Computed values

compound & space group & system & method & remark & ratio of majority-spin to total ballistic conductance [%] \\
\hline
NiAl & Pm-3m & free-standing 0.91 nm diameter [100] nanowire, 16 atoms per repeat, as Al8Ni8, 300 K, current along the wire & DFT (r2SCAN) & not checked against measurements; magnetic here, unlike the bulk, perhaps spuriously; functionals differ widely on its moments; another spin state competes; another spin state is nearly tied, and may conduct very differently & 49 \\